DFT results

- rhombohedral MoV₂TaO₆ [R3]: vdW-DF (remark: doubtful: it includes the strain energy of another functional's geometry) ΔH_mix relative to V₃MoO₆ (R3) and Ta₃MoO₆ (R3) -50.30 meV atom⁻¹